AgAu5Si (P4/mmm); r2SCAN meta-GGA; shear modulus of elasticity 27.2 GPa; Young's modulus E 76.5 GPa; Poisson coefficient 0.41; theoretical density 15.1 g/cc; hydrostatic bulk modulus 138 GPa; A_U 0.10